DFT results

nitrogen vacancy near the Si2N2O/Si(001) interface, 1.4 Å into the amorphous Si2N2O from interface 1, at a site bonded to 3 Si / DFT (r2SCAN) (remark: one site in one model; one charge is only metastable; includes a wider rearrangement of the stack; the same calculation in HSE06 missed its lab check) / (+1/-1) charge transition level above the Si VBM 1.00 eV
interstitial hydrogen near the Al2O3/Si(001) heterointerface, 0.8 Å into the Si from interface 1, the upper (001) face of Si against Al2O3, bonded to 1 O at charge +1, bonded to 1 Si at charge -1 / HISS (remark: one site in one model; a metastable level in HSE06; its rebonding leaves an atom further out short of a bond; the same calculation in HSE06 missed its lab check) / (0/-1) charge transition level above the Si VBM 1.14 eV
B on Si's site with added H near the interface of Si4O5N2 on Si(001), 3.5 Å into the Si from interface 1 / hybrid DFT (HSE06) (remark: one site in one model; one charge is only metastable; this method missed its lab check) / (0/-1) charge transition level above the Si VBM 1.41 eV
H_i near the interfaces of Hf0.5Zr0.5O2 with a SiO2 interlayer on Si(001), 3.1 Å into the amorphous Hf0.5Zr0.5O2 from interface 2, the first interface of SiO2 with Hf0.5Zr0.5O2, bonded to 1 O at charge +1, bonded to 2 Hf + 1 Zr at charge -1 / HISS (remark: one site in one model; a metastable level in HSE06; the H stays a proton, with its electrons on the stack's own atoms; the same calculation in HSE06 missed its lab check) / (0/-1) charge transition level above the Si VBM 1.00 eV
Si monovacancy near the interface between SiO2 and Si(111), 1.9 Å into the Si from interface 1, at a site bonded to 4 Si / HISS (remark: one site in one model; a metastable level in HSE06; a nearby site is lower; a lower state of another sort isn't counted; the same calculation in HSE06 missed its lab check) / (0/-1) charge transition level above the Si VBM 1.25 eV
O vacancy with added 2 F near the interface of HfO2/SiO2 on Si(001) (model 2), 0.0 Å into the Si from interface 1, the upper (001) face of Si against SiO2 / HISS (remark: one site in one model; a metastable level in HSE06; the same calculation in HSE06 missed its lab check) / (+2/+1) charge transition level above the Si VBM 0.62 eV
N dangling bond backed by two Si in which S replaces the N, near the interface of Si3N4 on Si(001), 0.4 Å into the amorphous Si3N4 from interface 1 / HISS (remark: one site in one model; one charge is only metastable; the glass itself may hold the carrier; its depth differs with its charge; the same calculation in HSE06 missed its lab check) / (+2/0) charge transition level above the Si VBM -0.89 eV
O vacancy near the HfO2-on-Si(001) interface after Cl addition to the defect, 0.3 Å into the amorphous HfO2 from interface 1, the upper (001) face of Si against HfO2 / DFT (r2SCAN) (remark: one site in one model; one charge is only metastable; the defect moves or rebonds away from this site; includes a wider rearrangement of the stack; the same calculation in HSE06 missed its lab check) / (+1/-1) charge transition level above the Si VBM 1.13 eV